First-principles data

HSE06 on r2SCAN geometries run on amorphous In-Ga-O with In:Ga = 3:1, O atom (neighbours In at 2.14 Å (which has 4 O), In at 2.21 Å (6 O), In at 2.27 Å (5 O), In at 2.27 Å (6 O); 2.16 Å from the defect) at an O vacancy (charge +2; the missing O was bonded to 3 In and 1 Ga; nearest metals In at 2.1 Å, In at 2.2 Å, In at 2.6 Å, Ga at 2.6 Å and In at 3.6 Å) (remark: such values missed their lab check; a learned potential made the glass) finished: quadrupole coupling C_Q of ¹⁷O = 1.13 MHz, field-gradient asymmetry η = 0.74
DFT (r2SCAN) run on niobium nitride NbN (space group No. 225), under uniaxial tension along [211], all other stress components relaxed (remark: in r2SCAN the structure is unstable, or nearly so, even before it's strained) finished: transverse strain (perpendicular to the load and to [01-1], at 15% tensile strain) = -7.1 %, transverse strain (perpendicular to the load and to [01-1], at 17.5% tensile strain) = -8.0 %, transverse strain (perpendicular to the load and to [01-1], at 20% tensile strain) = -8.7 %, transverse strain (perpendicular to the load and to [01-1], at 22.5% tensile strain) = -9.4 %, transverse strain (perpendicular to the load and to [01-1], at 25% tensile strain) = -9.8 %, transverse strain (perpendicular to the load and to [01-1], at 26.2% tensile strain) = -9.9 %
hybrid DFT (HSE06) run on N replacing O, plus added F, near the interface of an amorphous Al2O3 layer on amorphous InGaZnO4, a-InGaZnO4 side of interface 1, d = 6.5 Å (remark: one site in one model; includes a wider rearrangement of the stack; its depth differs with its charge; not checked against measurements) finished: binding energy (positive if bound) relative to a free F atom (charge +1 before and after) = 3.94 eV, binding energy (positive if bound) relative to a free F atom (charge 0 before and after) = 4.35 eV, binding energy (positive if bound) relative to a free F atom (Fermi level at the CBM of amorphous InGaZnO4) = 3.80 eV
DFT (r2SCAN) run on α-Al2O3 (space group R-3c), Hf on Al's site next to N on O's site, in its lowest form at each charge (remark: not checked against measurements) finished: relaxation volume (charge +1, Fermi level at the valence band top) = 12.3 Å³, relaxation volume (charge +1, Fermi level at the conduction band bottom) = 20.2 Å³
ωB97M-V/SMD//B3LYP-D4 with 12 explicit outer waters run on solution equilibrium [Rh(H2O)6]^3+ + C2H7NO <=> [Rh(C2H7NO)(H2O)4]^3+ + 2 H2O with water as the solvent, ligand, in any protonation state: ethanolamine (remark: this method missed its lab check; the method's mean absolute error on like measurements is 2.5 log units) finished: log10 of the binding constant at 25 °C = 13.8, standard Gibbs energy of reaction at 25 °C = -78.8 kJ/mol
DFT (r2SCAN) run on near-interfacial C_i defect in an a-Al2O3/a-InGaZn4O7 stack, 3.5 Å into the amorphous InGaZn4O7 from interface 2, bonded to 3 O at charge +4, bonded to 1 In + 2 O at charge +2, Fermi level at the VBM of amorphous InGaZn4O7, against graphite (remark: one site in one model; includes a wider rearrangement of the stack; not converged with the cell's size; not checked against measurements) finished: formation energy (charge +4) = -2.58 eV
DFT (r2SCAN) run on amorphous In-Zn-O with In:Zn = 1:2, Zn atom (bonded to 4 O; 2.88 Å from the defect) at an O vacancy holding two H (charge 0; as two H on metals; the missing O was bonded to 1 In and 3 Zn; nearest metals Zn at 1.9 Å, Zn at 2.0 Å, In at 2.1 Å, Zn at 2.7 Å and Zn at 2.9 Å) (remark: such values missed their lab check; a learned potential made the glass) finished: quadrupole coupling C_Q of ⁶⁷Zn = 45.2 MHz, field-gradient asymmetry η = 0.44
hybrid DFT (HSE06) run on Al4Sb3As (space group P-43m), P on Al's site, an ordered alloy (remark: spin-orbit coupling matters here, and is left out; a charge may not be stable) finished: transition level above valence band (+2/+1) = 0.29 eV, transition level below conduction band (+2/+1) = 1.14 eV
r2SCAN+rVV10 run on 4H-SiC(0001), with one H on each top Si atom, reaction Si-H* + ZnEt2 → Si-ZnEt* + C2H6 (ligand exchange on a hydrogen-ended surface), 0.98 nm² cell (remark: not checked against measurements; on the hexagonally stacked one of this polytype's two terraces) finished: adsorption energy before reaction (negative if bound) = -0.39 eV, reaction energy (from the separated reactants to the separated products) = -0.84 eV, reaction energy (from the separated reactants to the adsorbed products, before desorption) = -1.05 eV, desorption energy of the gaseous product = 0.21 eV
rev-vdW-DF2 run on SiCl3F* on NiSi(010) (Ni/Si termination, cell with b < a < c) finished: F-Si bond length within the adsorbate = 1.59 Å, Si-Cl bond length within the adsorbate = 2.03 Å
DFT (r2SCAN) run on Li substituted at the Zr position in non-crystalline Cu50Zr50, averaged over the different sites (remark: not checked against measurements; a learned potential made the glass; only 1 site gave a value; sites were chosen for an easy hop of the host's atom) finished: binding energy to a neighbouring Zr vacancy (positive if they attract) = 0.02 eV, barrier to hop into a neighbouring Zr vacancy = 0.32 eV
r2SCAN-D4//ωB97X-D3(BJ) run on the gas-phase oxidative addition Rh(acac) + HF → RhH(acac)F, acac: acetylacetonate (remark: the same calculation in ωB97M-V missed its lab check on activation energies; a ground state's spin is unsure) finished: activation enthalpy at 298 K (from separated reactants, singlet path) = -59.2 kJ/mol
DFT (r2SCAN) run on aluminum nitride AlN (space group No. 186), periodically ordered alloy containing 1 B_Al per 8 Al lattice sites, wurtzite-type, uncharged Al7BN8 cell in space group P3m1, under pure shear stress along [-12-10] on (10-10), remaining stresses relaxed (remark: not checked against measurements; the structure may change to another form before the highest stress; earlier instabilities weren't tested; the guest probably rearranges at a first, lower peak) finished: ideal shear strength (a later, higher peak of the true stress) = 16.2 GPa
HISS run on c-In2O3, Au incorporated on the In sublattice, In site with O coordination number 6 and average bond distance 2.19 Å, supercell moment 1 μB for charge +1, 0 μB for charge 0, metastable atomic arrangement for charge +1 (remark: one charge is never the lowest (negative U); such values missed their lab check) finished: relaxation energy (charge +1, from the geometry of charge 0) = 0.98 eV, Huang Rhys factor (charge +1, from the geometry of charge 0) = 28, effective phonon energy (charge +1, along the +1/0 configuration coordinate) = 30 meV, relaxation energy (charge 0, from the geometry of charge +1) = 1.24 eV, Huang Rhys factor (charge 0, from the geometry of charge +1) = 39, effective phonon energy (charge 0, along the +1/0 configuration coordinate) = 28 meV
ωB97M-V/SMD//B3LYP-D4 with 12 explicit outer waters run on aqueous species Hg(C2H3N3)2(H2O)3²⁺, square pyramidal, singlet, ligand bound by 2 ring N, protonated at ring N ×2; ligand, in any protonation state: 1,2,4-triazole finished: total intrinsic atomic orbital charge on the outer waters = 0.36 e
DFT (r2SCAN) run on amorphous In-Ga-O with In:Ga = 1:1, O atom (bonded to 4 In; 2.47 Å from the defect) at an O vacancy (charge +2; the missing O was bonded to 3 In and 1 Ga; nearest metals In at 2.1 Å, Ga at 2.2 Å, In at 2.3 Å, In at 2.6 Å and Ga at 3.4 Å) (remark: not checked against measurements; a learned potential made the glass; without the cell's charged background, about 0.2 eV higher per unit of positive charge; with the core hole its sign may differ) finished: initial-state O 1s binding-energy shift (relative to its element's mean in the defect-free film) = 0.27 eV, initial-state O 1s binding-energy shift (relative to the same atom without the defect) = 0.62 eV
rev-vdW-DF2 run on Co(CO)3(NO) on Si-terminated CoSi2(111) with 5.4 preadsorbed CH3 per nm², surface cell area 1.12 nm² (remark: this method missed its lab check on clean surfaces; the surface itself rearranges) finished: adsorption energy (negative if bound) = -1.01 eV
rev-vdW-DF2 run on N2O* dissociation to NO* and N* on the Ir(111) surface at a Cp precoverage of 1.9 nm⁻², surface cell area 1.61 nm² (remark: this method missed its lab check on clean surfaces' barriers; the layer has a lower arrangement that the search missed; the barrier may be too high, as the path starts above the reactants' lowest state; counts from the reactant's rearranged layer; the top may be too high, as its layer is in a higher form than the reactant's; the clean surface's cell may differ in width) finished: energy of the transition state less that on the clean surface, both relative to the gas = 0.09 eV
harmonic transition-state theory on r2SCAN+rVV10//rev-vdW-DF2 run on TaI5(ads) → TaI4(ads) + I(ads) on TaSi2(10-12) (Si termination, H precoverage 13.8 nm⁻²), surface cell area 1.53 nm² (remark: the same calculation in rev-vdW-DF2 missed its lab check on clean surfaces' barriers; the surface itself rearranges; the layer rearranges into a higher form than its reference, and a lower one may exist; may be too fast, as any rise to the separated fragments isn't counted) finished: log10 of the forward rate constant in s⁻¹ (200 °C) = 3.0, log10 of the forward rate constant in s⁻¹ (300 °C) = 4.5, log10 of the forward rate constant in s⁻¹ (400 °C) = 5.6, log10 of the reaction probability per collision from the gas (300 °C, if the layer doesn't block it) = -2.0
rev-vdW-DF2//r2SCAN+rVV10 run on H-passivated InN(0001), reaction GaCl3(g) + H* → GaCl2* + HCl(g) (exchange with a surface group; the molecule's Cl atom bonds to the surface group's H atom, and the rest of the molecule stays on the surface) at a surface In atom, 75% H coverage of the top-layer atoms, lateral cell area 1.30 nm² (remark: not checked against measurements) finished: adsorption energy before reaction (negative if bound) = -1.49 eV, reaction energy (from the separated reactants to the separated products) = -1.06 eV
LDA on r2SCAN+rVV10 geometries run on shorted capacitor of polar (Pca21) Hf0.5Zr0.5O2 (001) on Ti-ended TiN(111) and under Nb-ended NbN(111), 8 cation planes thick, ordered alloy, rock-salt TiN and rock-salt NbN strained to fit the film, abrupt single-domain model, polarization counted from cubic fluorite, polarized away from the top interface (remark: not checked against measurements; an electrode reconstructed; the film became distorted at an interface) finished: out-of-plane electric field in the film (negative if it opposes the polarization) = -2.8 MV/cm
HSE06 on r2SCAN geometries run on amorphous In-Ga-Zn-O (In:Ga:Zn = 3:2:1), O atom (bonded to 3 In and 1 Zn; 3.81 Å from the defect) at an O vacancy with one H 3.5 Å away (charge -1; as H on metal; the missing O was bonded to 1 Ga and 3 Zn; the metals nearest to the vacant site are Zn at 1.5 Å, Ga at 1.7 Å, Zn at 2.0 Å, In at 3.3 Å and Ga at 3.5 Å) (remark: such values missed their lab check; a learned potential made the glass; metals trap two of the electrons, and in HSE06 such forms are almost never as stable as charge +1) finished: quadrupole coupling C_Q of ¹⁷O = 3.58 MHz
HISS run on cubic Y2O3 (space group No. 206), Ni incorporated on the Y sublattice, Y site with O coordination number 6 and average bond distance 2.28 Å, supercell moment 1 μB for charge -2, 0 μB for charge -3, metastable atomic arrangement for charge -2 (remark: it has rearranged away from the named sites; a lower electronic state was found; such values missed their lab check) finished: relaxation energy (charge -2, from the geometry of charge -3) = 1.23 eV, Huang Rhys factor (charge -2, from the geometry of charge -3) = 52, effective phonon energy (charge -2, along the -2/-3 configuration coordinate) = 20 meV, relaxation energy (charge -3, from the geometry of charge -2) = 1.43 eV, Huang Rhys factor (charge -3, from the geometry of charge -2) = 46, effective phonon energy (charge -3, along the -2/-3 configuration coordinate) = 27 meV
PBEsol with a finer k-mesh on r2SCAN+rVV10 geometries run on Pt(110)/m-Hf0.5Zr0.5O2(001) (P21/c)/Pt(110) capacitor under short-circuit boundary conditions, 8 cation planes thick, ordered alloy, clamped to the polar phase's lattice, twofold axis a along the polar phase's long axis, fcc Pt strained to fit the film, abrupt single-domain model (remark: not checked against measurements; the electrode is strained by up to 5.7%; an electrode reconstructed; an electrode reconstructed in the reference capacitor) finished: energy relative to the same capacitor with a polar film = -40 meV per formula unit